First-principles data

* an isolated pair of neutral Kr and Lu atoms, lowest electronic state found, head-on collision, by centre-of-mass energy: scalar-relativistic r2SCAN (remark: not checked against measurements) r<sub>min</sub> at 1000 eV 0.678 angstrom, r<sub>min</sub> at 3000 eV 0.501 angstrom
* free pair of neutral copper and zirconium atoms, lowest electronic state found, head-on collision, vs. center-of-mass energy: scalar-relativistic ωB97M-V (remark: not checked against measurements) r<sub>min</sub> at 1 eV 1.889 angstrom, r<sub>min</sub> at 3 eV 1.750 angstrom, r<sub>min</sub> at 10 eV 1.518 angstrom, r<sub>min</sub> at 30 eV 1.286 angstrom, r<sub>min</sub> at 100 eV 1.029 angstrom, r<sub>min</sub> at 300 eV 0.808 angstrom
* an isolated pair of neutral Pd and Hf atoms, lowest electronic state found, head-on collision, by centre-of-mass energy: scalar-relativistic r2SCAN (remark: not checked against measurements) r<sub>min</sub> at 300 eV 0.942 angstrom, r<sub>min</sub> at 1000 eV 0.717 angstrom, r<sub>min</sub> at 3000 eV 0.529 angstrom
* free pair of neutral scandium and molybdenum atoms, lowest electronic state found, head-on collision, vs. center-of-mass energy: scalar-relativistic ωB97M-V (remark: not checked against measurements) r<sub>min</sub> at 1 eV 1.725 angstrom, r<sub>min</sub> at 3 eV 1.629 angstrom, r<sub>min</sub> at 10 eV 1.459 angstrom, r<sub>min</sub> at 30 eV 1.267 angstrom, r<sub>min</sub> at 100 eV 1.023 angstrom, r<sub>min</sub> at 300 eV 0.804 angstrom